Computed values

one-shot HSE06 on r2SCAN+rVV10 orbitals and geometries gives a free-standing (001) slab of polar orthorhombic (Pca21) HfO2 with 3 cation layers (P ∥ c, 2 H2O(ads) per face and 1 H⁺ transferred (+ face → − face) per 26 Å² cell) (remark: not checked against measurements; the bare film is only metastable) an energy change per cell on H2O uptake, relative to the bare film (negative if favourable) of -7.758 eV.
r2SCAN on r2SCAN+rVV10 geometries gives a free-standing (100) slab of polar orthorhombic (Pca21) Hf0.5Zr0.5O2 with 6 cation layers (each surface takes up 2 O as peroxide per 26 Å² cell, polar direction c, Hf and Zr ordered in alternate layers) (remark: not checked against measurements; the bare film is only metastable) an E_ads per O bound as peroxide (vs. bare film + O2, negative if favorable) of 0.413 eV.
PBEsol on r2SCAN+rVV10 geometries gives a free-standing (010) film of 6 cation layers cut from polar orthorhombic (Pca21) ZrO2 (polar axis c, with 1 × (O replaced by 2 Cl) on each face per 27 Å² cell) (remark: not checked against measurements; the bare film is only metastable) a substitution energy per O replaced with 2 Cl, relative to the clean slab, with HCl as reactant and H2O as by-product (negative if exothermic) of -1.417 eV.